DFT results

Calculations on FeSi₁₆C₁₅ [Cm] (element: Fe) with r²SCAN+U (U by linear response) (remark: with U alone) yield an energy gap at the r²SCAN+U+V level of 2.30 eV.